GeSeTe (C2/m), sheet, 1 layer by HSE06+D3(BJ) → computed band gap 0.0 eV
Cs2SeTe2 (Cmc21) by HSEsol → computed band gap 1.2 eV
Sr$_2$PdAg (No. 11), (010) surface plane, 6.9 Å thin film by hybrid DFT (HSE06) → computed band gap 0.0 eV
ScHfIr$_2$ (No. 123) by DFT (PBEsol) → computed band gap 0.0 eV
Ti$_6$GaN, (11$\bar{2}$0)-cut slab, thickness ≈ 12 Å, indices referred to the ordered cell, Hf substituted for the outermost Ti by hybrid DFT (HSE06) → computed band gap 0.0 eV
HfZr$_2$S$_3$Se$_3$ (No. 146) by HISS+SOC → computed band gap 1.5 eV
LaAgZn$_2$ (No. 62), (001) surface plane, 15.3 Å thin film by r2SCAN+SOC → computed band gap 0.0 eV
SnS (P212121), (010) surface, 8.9 Å film by GW (G0W0@r2SCAN) → computed band gap 2.1 eV [measured: bulk SnS (orthorhombic, Pnma): band gap 1.08 eV]